Computed values

Within RPBE on r2SCAN geometries, Ru migration by the vacancy mechanism in NbC (Fm-3m) (on C's site, paired with a vacancy of C) (remark: not checked against measurements; the ideal crystal is unstable in this method; activation energies built on it missed their lab check) is found to have a migration barrier (in all three dimensions) of 2.21 eV and a top of the highest hop in which the guest moves (above the lowest guest-vacancy pair) of 1.02 eV.
the gas-phase reaction Mo((CH3)3CN)2(N(CH3)2)2 → MoH((CH3)3CN)2(N(CH3)2) + CH3NCH2 was studied in ωB97M-V//PBE0-D3(BJ) (remark: this method missed its lab check on main-group barriers), where its activation enthalpy at 298 K (one step) equals 196.0 kJ/mol.
Within PBE0-D3(BJ) on r2SCAN+rVV10 geometries, one Ar atom in densified amorphous SiO2 (remark: not checked against measurements; the glass is a bond-switching model) is found to have a solution energy at the lowest site (from the free gas, negative if bound, median over 5 cells) of 0.13 eV.
the aqueous cleavage of the Si-N bond of Si(NH2)3-NHSiH3 (a cluster model of silicon nitride) by acetic acid (associative attack at 1 molar etchant, with 3 more water molecules included explicitly) was studied in ωB97M-V/SMD//B3LYP-D4 (remark: this method missed its lab check), where its electronic energy of the product complex relative to the separated reactants equals -104.5 kJ/mol.
Within r2SCAN+rVV10, the reaction Ti-O + H2O → Ti-OH + H-O of one molecule with one Ti-O bond in vitreous TiO2 (at one 1.82 Å bond picked for a low product, with the attacked Ti bonded to 5 O, and the leaving O to 2 Ti at an angle of 146° to the bond, at the transition state) (remark: a learned potential made the glass; other bonds change too; the attacked bond doesn't fully break) is found to have an imaginary wavenumber with the rest of the glass held still of 295 cm-1, a distance from the attacked Ti to the leaving O of 2.14 Å, a distance from the attacked Ti to the molecule's O of 2.10 Å, a distance from the molecule's O to the transferred H of 1.12 Å and a distance from the leaving O to the transferred H of 1.30 Å.
gaseous InH3(NCMe) (name: (acetonitrile)trihydridoindium) was studied in r2SCAN-D4//ωB97X-D3(BJ) (remark: not checked against measurements), where its vertical ionization energy equals 9.08 eV, its adiabatic ionization energy (the cation is in loosely held pieces) equals 8.26 eV, its adiabatic electron affinity (the anion is in loosely held pieces) equals 0.55 eV and its anion vertical detachment energy (the anion is in loosely held pieces) equals 1.74 eV.
Substitutional yttrium in Si (spin magnetic moments of 1 and 0 μB in charge states 0 and -1, respectively) was studied in HISS (remark: such barriers missed their lab check, and real ones can be far lower), where its Marcus capture barrier (hole capture at charge -1) equals 0.81 eV.
Within optB88-vdW//rev-vdW-DF2, WOCl4* + Al* → WOCl3* + AlCl* on W(110) (remark: the same calculation in rev-vdW-DF2 missed its lab check; the barrier may be too low, as DFT didn't follow the whole path) is found to have an activation barrier from the separately adsorbed reactants of 0.10 eV.
Within HSE06 ΔSCF on r2SCAN+rVV10 geometries, a Hf atom (in C13H17HfO; bonded to O and 10 C, and to N of the surface) of the adsorbed product of the step N-H* + Hf(MeCp)2Me(OMe) → N-Hf(MeCp)2(OMe)* + CH4 on β-Si3N4(0001) surface with 6.0 NH2 and 6.0 NH groups per nm² (coverage = 0.67/nm2) (remark: its lab check passed, but had no case like this; its calibration, in a metal, may not carry over; the product may have lower forms; less sure for a transition metal in a compound) is found to have a core-level Hf 4f7/2 binding energy (from the vacuum level of the adsorbate-free surface, calibrated to one measured line) of 20.17 eV.
Within HSE06 ΔSCF on r2SCAN geometries, a Zn atom (with a share of the trapped electrons; neighbours O at 1.99, 2.00 and 2.12 Å; nearest metal Zn at 2.46 Å; 1.77 Å from the defect) at an O vacancy holding one H (charge -1; as H on metal; the missing O was bonded to 4 Zn; nearest metals Zn at 1.4 Å, Zn at 1.6 Å, Zn at 1.8 Å, Zn at 2.2 Å and Zn at 3.6 Å) in amorphous gallium zinc oxide with an atomic Ga:Zn ratio of 1:5 (remark: not checked against measurements; a learned potential made the glass; metals trap two of the electrons, and in HSE06 such forms are almost never as stable as charge +1; without the cell's charged background, about 0.2 eV higher per unit of positive charge) is found to have a core-level Zn 2p binding-energy shift (relative to its element's mean in the defect-free film) of 0.15 eV.
A surface Ru atom (bonded to 6 Al and 4 Ru, and to Cl of the adsorbate; 0.1 Å above the adsorbate-free surface's top heavy atom; one of 3 alike) beside intact adsorbed MoOCl4 on pristine RuAl (110) facet (coverage = 1.00/nm2) was studied in PBEsol ΔSCF on r2SCAN+rVV10 geometries (remark: its lab check passed, but had no case like this; at best metastable, as a reacted form is lower), where its core-level Ru 3d5/2 binding-energy shift (relative to the substrate's own line) equals 0.07 eV.
A Zn atom (bonded to 5 O; 3.84 Å from the defect) at an O vacancy (charge +2; the missing O was bonded to 2 In, 1 Ga and 1 Zn; nearest metals Zn at 1.9 Å, Ga at 2.0 Å, In at 2.3 Å, In at 3.1 Å and In at 3.6 Å) in low-density a-InGaZnO4 (ρ = 5.24 g/cm³) was studied in r²SCAN (remark: not checked against measurements; a learned potential made the glass; includes a lasting rearrangement of the glass; without the cell's charged background, about 0.2 eV higher per unit of positive charge; with the core hole its sign may differ), where its initial-state Zn 1s binding-energy shift (relative to its element's mean in the defect-free film) equals -0.17 eV and its initial-state Zn 1s binding-energy shift (relative to the same atom without the defect) equals 0.16 eV.
CH4 adsorbed on bare α-Al2O3(0001) (coverage 0.73 per nm², intact) was studied in r2SCAN+rVV10, where its deformation energy of the surface equals 0.10 eV, its deformation energy of the adsorbate equals 0.03 eV, its interaction energy of the deformed adsorbate and surface equals -0.51 eV, its nonlocal dispersion term of the adsorption energy equals -0.12 eV, its zero-point energy change on adsorption equals 0.04 eV and its highest harmonic wavenumber of the adsorbate equals 3137 cm-1.
MgCp2 adsorbed on bare Ru(0001) (adsorbed as the whole molecule, 0.99 per square nanometre) was studied in r2SCAN+rVV10 (remark: this method missed its lab check; partly dissociated, with a bond stretched by over 18%), where its adsorption energy (negative if bound) equals -2.83 eV.
Within scalar-relativistic CCSD(T), an isolated system of one neutral gallium atom and one neutral cesium atom (lowest potential curve found, separated-atom asymptote set to zero) (remark: not checked against measurements) is found to have an interaction energy (2.8 Å apart) of -0.099 eV.
Within rev-vdW-DF2, CH3CHCH* → CH2CHCH* + H* on the Si-terminated tetragonal WSi2(112) surface is found to have a C-H distance in the transition state (breaking bond) of 1.54 Å, a magnitude of the transition state's imaginary frequency (rigid slab) of 809 cm-1, a net Bader charge on the adsorbate in the transition state of -1.16 e and a zero-point correction to the forward barrier of -0.15 eV.